DFT results

FePd3 [#139], neutral Fe-on-Pd antisite (Fe_Pd) (site 3 of 3), supercell of 32 atoms, under palladium-rich conditions | PBEsol | E_f: 0.56 eV
ZrTaSi [P4/nmm], (100) surface, 7.6 Å film | r2SCAN | mean nearest-neighbour distance: 2.699 Å | z_max − z_min of the slab's atomic positions: 5.779 Å | minimum nearest-neighbour distance: 2.670 Å
CsO4Br [I41/amd], (001) surface, 7.4 Å film | r2SCAN | CBM depth below vacuum: 3.12 eV
InAl4N5 [Imm2] | HSE06 | a-axis length: 3.162 Å | cell length b: 15.93 Å | length of lattice vector c: 4.475 Å